{"compound": "CsBiTe4", "space_group": "#125", "method": "r2SCAN+rVV10", "E_f [eV atom⁻¹]": -0.45}
{"compound": "Rb2CoSe2F", "space_group": "#164", "method": "r2SCAN+rVV10", "E_f [eV atom⁻¹]": -1.41}
{"compound": "ThMnNiGe2", "space_group": "#119", "method": "PBE", "E_f [eV atom⁻¹]": -0.54}
{"compound": "CeTa2B6", "space_group": "#71", "system": "spin-unpolarized", "method": "PBE", "E_f [eV atom⁻¹]": -0.59}